DFT results

hexagonal Hf3Tc3ZnGe2 (hafnium technetium zinc germanide) in P-62m by r2SCAN with the coupling to phonons → r2SCAN Sommerfeld coefficient 19.10 mJ/(mol K²)